Computed values

Calculations on Na<sub>2</sub>PbNP (P4/mmm, No. 123) with PET-OMat-S (machine-learned potential) yield an elastic constant C44 of 25.75 GPa.